CsRbLiSb (space group P2_1/m) by r2SCAN => average distance from the Li site to its 2 nearest neighbors 2.678 Å